Calculated properties

With PBEsol, we obtain for a neutral W vacancy in 2H-WSe2 (space group P63/mmc) (24-atom cell) (remark: doubtful: the moment doesn't fit the electron count, so bands are partly filled on this k-mesh) a calculated electronic gap between occupied and empty levels of 0.000 eV. With GFN1-xTB (tight binding), we obtain for C (space group Fmmm, orthorhombic) a calculated electronic gap between occupied and empty levels of 0.000 eV. With r2SCAN+D3(BJ), we obtain for Si on the Ga site in GaAgNBr (space group R3m, rhombohedral) (on 1 of 7 sublattice sites) a calculated electronic gap between occupied and empty levels of 0.000 eV. With LDA, we obtain for As on the Ge site (next to 4 Si) in Si$_{3}$Ge$_{2}$Sn (space group P3m1, trigonal) ((0001) biaxial strain ε$_{∥}$ = +1% (ordered-cell indexing), 1 of 8 sublattice sites) a calculated electronic gap between occupied and empty levels of 0.000 eV. Calculations on a neutral Se vacancy defect in 2H-MoSe$_{2}$ (space group P6$_{3}$/mmc, hexagonal) (+3.6% biaxial strain in the (0001) plane, 24-atom supercell) with LDA yield a calculated electronic gap between occupied and empty levels of 0.028 eV. Calculations on Ge on the Ga site (site 3 of 4) in Ga$_{4}$TeSe$_{2}$S (space group P3m1, trigonal) (on 1 of 16 sublattice sites) with RPBE+D3 yield a calculated electronic gap between occupied and empty levels of 0.000 eV. With PBE, we obtain for Sn substituting for As (site 3 of 6) in In5AlAs6 (space group Cm) (16.7% Sn) a calculated electronic gap between occupied and empty levels of 0.000 eV. Calculations on a neutral Ge vacancy defect (next to 4 Si) in SnSi$_{3}$Ge$_{4}$ (space group Amm2, orthorhombic) (-2% biaxial strain in the (001) plane, 32-atom supercell) with GFN1-xTB (tight binding) yield a calculated electronic gap between occupied and empty levels of 0.000 eV. Calculations on a neutral C self-interstitial in HfSiC$_{2}$ (space group R3m, rhombohedral) (biaxially strained by +2.25% in the (0001) plane (ordered-cell indices), supercell of 28 atoms) with HSE06@PBE yield a calculated electronic gap between occupied and empty levels of 0.704 eV. With PBEsol, we obtain for vanadium on the W site in WMoO$_{6}$ (tungsten molybdenum oxide) (space group Pc, monoclinic) (on 1 of 4 sublattice sites) a calculated electronic gap between occupied and empty levels of 0.000 eV. Calculations on As on the Se site (next to 3 W) in WCrSe$_{4}$ (tungsten chromium selenide) (space group P$\bar{6}$m2, hexagonal) (on 1 of 16 sublattice sites) with rev-vdW-DF2 yield a calculated electronic gap between occupied and empty levels of 0.000 eV. Calculations on Si on the Ga site in In$_{3}$GaAs$_{4}$ (indium gallium arsenide) (space group R3m, rhombohedral) (on 1 of 4 sublattice sites) with AM05 yield a calculated electronic gap between occupied and empty levels of 0.000 eV.